Computed values

We ran r²SCAN on Ge5S4Te [R-3m] and found that its minimum optical phonon frequency ω_min at the Γ point (imaginary modes negative) is -153.9 cm^-1.
When In1 Pt1 Zr6 [Pm-3, cubic] is calculated with PBEsol, the minimum optical phonon frequency ω_min at the Γ point (imaginary modes negative) is 88.83 cm^-1, the electron-phonon coupling parameter is 1.080 and the electronic mean free path at T = 300 K is 2.022 nm.
When TlMgZnBO3Br2 [R3] is calculated with PBEsol, the minimum optical phonon frequency ω_min at the Γ point (imaginary modes negative) is 26.83 cm^-1, the mean clamped-ion dielectric constant is 3.192, the long-wavelength refractive index n∞ averaged over polarisation directions is 1.786 and the extraordinary minus ordinary refractive index is -0.066.
When Pb1 Sn4 [I4/m, tetragonal] is calculated with SOGGA, the minimum optical phonon frequency ω_min at the Γ point (imaginary modes negative) is 54.16 cm^-1.
When Si [C2/m] (+1% uniaxial strain along [100]) is calculated with PBEsol, the minimum optical phonon frequency ω_min at the Γ point (imaginary modes negative) is 71.79 cm^-1, the directionally averaged lattice thermal conductivity κL at 300 K is 47.88 W/mK and the average lattice thermal conductivity of the isotopically pure crystal at 300 K is 49.34 W/mK. Experiment gives unstrained Si (Fd-3m) a thermal conductivity of 150 W/(m K) (bulk).
When Al1 Co2 Si2 [P-3m1, trigonal] is calculated with PBEsol, the minimum optical phonon frequency ω_min at the Γ point (imaginary modes negative) is 215.0 cm^-1.
When As1 N1 O1 [Cc, monoclinic] is calculated with PET-MAD-S 1.6 (machine-learned potential), the minimum optical phonon frequency ω_min at the Γ point (imaginary modes negative) is 181.3 cm^-1.
When Cu2 La1 Ni3 [P6/mmm, hexagonal] (-2.4% biaxial strain in the (0001) plane) is calculated with PET-OMat-S (machine-learned potential), the minimum optical phonon frequency ω_min at the Γ point (imaginary modes negative) is 46.33 cm^-1.
When gray tin (Sn) (-1% biaxial strain in the (110) plane) is calculated with GFN1-xTB (tight binding), the minimum optical phonon frequency ω_min at the Γ point (imaginary modes negative) is 215.8 cm^-1.
When H4NF-III (+4.5% shear strain between [110] and [001]) is calculated with r²SCAN, the minimum optical phonon frequency ω_min at the Γ point (imaginary modes negative) is 218.0 cm^-1.
When Ag1 Au1 I2 [P6_3/mmc, hexagonal] (on the lattice of KAuI2) is calculated with r²SCAN, the minimum optical phonon frequency ω_min at the Γ point (imaginary modes negative) is -53.10 cm^-1, the mean clamped-ion dielectric constant is 3.579 and the long-wavelength refractive index n∞ averaged over polarisation directions is 1.892.
We ran rVV10 on MnNiPdO6 [P312] and found that its minimum optical phonon frequency ω_min at the Γ point (imaginary modes negative) is 171.6 cm^-1.
We ran PET-OMAD-S (machine-learned potential) on C3 V1 Zr2 [P-3m1, trigonal] and found that its minimum optical phonon frequency ω_min at the Γ point (imaginary modes negative) is 168.6 cm^-1.
When Al1 V2 [I4/mmm, tetragonal] is calculated with LDA, the minimum optical phonon frequency ω_min at the Γ point (imaginary modes negative) is 268.3 cm^-1.
We ran r²SCAN on Pb1 Ra1 Se2 [R-3m, rhombohedral] and found that its minimum optical phonon frequency ω_min at the Γ point (imaginary modes negative) is 30.98 cm^-1.
We ran SOGGA on Al1 As4 Ga2 In1 [Pmm2, orthorhombic] (+1.6% biaxial strain in the (100) plane) and found that its minimum optical phonon frequency ω_min at the Γ point (imaginary modes negative) is 50.80 cm^-1.